Task: estimate the r2SCAN meta-GGA result for monoclinic AgGa9Al2 (#12).
Answer: elastic modulus c46 14.2 GPa

Task: estimate the r2SCAN meta-GGA result for Rb2HPO4·2H2O (P21/c).
Answer: B/G 3.36, speed of sound (longitudinal) 3.76 km s⁻¹, sound velocity v_T (shear mode) 1.73 km s⁻¹, average elastic wave velocity v_m 1.95 km s⁻¹, Debye temperature 252 K and minimum lattice thermal conductivity 0.75 W/mK

Task: estimate the r2SCAN meta-GGA result for orthorhombic Ag3ZnGa2 (#59).
Answer: Ga 4p orbital occupancy per atom 2.5 and occupied Ga 4p band center relative to the Fermi level -3.84 eV

Q: What does r2SCAN meta-GGA give for tetragonal SrZn2Ge2 (#129)?
A: The PDOS(E_F) of strontium 4d orbitals per eV per atom of Sr is 0.16, the PDOS(E_F) of zinc 3d orbitals per eV per atom of Zn is 0.012, the PDOS(E_F) of germanium 4s orbitals per eV per atom of Ge is 0.036 and the PDOS(E_F) of germanium 4p orbitals per eV per atom of Ge is 0.35.

Q: What does r2SCAN meta-GGA give for LaRuIn4 (Pmma)?
A: The interband part of Im ε(ω) at a photon energy of 0.5 eV is 20, the interband part of Im ε(ω) at a photon energy of 0.75 eV is 20, the interband part of Im ε(ω) at a photon energy of 1 eV is 23, the interband part of Im ε(ω) at a photon energy of 1.25 eV is 35, the interband part of Im ε(ω) at a photon energy of 1.5 eV is 32 and the interband part of Im ε(ω) at a photon energy of 2 eV is 23.

Task: estimate the HSE06 hybrid DFT result for monoclinic Zr2Ir2BiSb (#6).
Answer: calculated energy gap 1.58 eV

Task: estimate the r2SCAN meta-GGA result for tetragonal Ca6ZnAl (#139).
Answer: PDOS(E_F) of calcium 3d orbitals per eV per atom of Ca 0.55, PDOS(E_F) of zinc 3d orbitals per eV per atom of Zn 0.007 and PDOS(E_F) of aluminum 3p orbitals per eV per atom of Al 0.61

Task: estimate the r2SCAN meta-GGA result for monoclinic CaMg3Ge2 (#12).
Answer: color coordinate L* 79, colour parameter a* -2, CIE b* 0.00 and CIELAB chroma C* 2

Q: What does r2SCAN+rVV10 give for monoclinic CoIrTe4 (#10)?
A: The Te 5p orbital occupancy per atom is 4.1 and the occupied Te 5p band center relative to the Fermi level is -3.41 eV.

Q: What does r2SCAN meta-GGA give for rhombohedral Ca3Pd7B2 (#166)?
A: The interband part of Im ε(ω) at a photon energy of 0.5 eV is 50, the interband part of Im ε(ω) at a photon energy of 0.75 eV is 48, the interband part of Im ε(ω) at a photon energy of 1 eV is 49, the interband part of Im ε(ω) at a photon energy of 1.25 eV is 34, the interband part of Im ε(ω) at a photon energy of 1.5 eV is 23 and the interband part of Im ε(ω) at a photon energy of 2 eV is 18.

Task: estimate the r2SCAN meta-GGA result for Fe2CoZn (P4/mmm).
Answer: interband part of Im ε(ω) at a photon energy of 3 eV 13 and interband part of Im ε(ω) at a photon energy of 5 eV 5.1

Task: estimate the r2SCAN meta-GGA result for hexagonal Sc3IrGa3Si2 (#189).
Answer: Sc 3d orbital occupancy per atom 1.9, occupied Sc 3d band center relative to the Fermi level -2.54 eV, Ir 5d orbital occupancy per atom 8.0, occupied Ir 5d band center relative to the Fermi level -3.29 eV, Ga 4s orbital occupancy per atom 1.1 and occupied Ga 4s band center relative to the Fermi level -7.72 eV